1. Rh2O3(II)-type iron sesquioxide(100) slab, thickness t = 13.8 Å: PBEsol DOS within ~0.2 eV of EF 0.691 states/eV per atom, spin polarization near the Fermi level -91.18 %, largest local spin magnetic moment μ_spin 2.367 μ_B
2. Fe4CoSi, (101) film, about 11 Å thick (on the ordered crystal's own axes), with Ni for the outermost Fe: PBEsol DOS within ~0.2 eV of EF 0.889 states/eV per atom, spin polarization near the Fermi level -37.27 %, largest local spin magnetic moment μ_spin 2.650 μ_B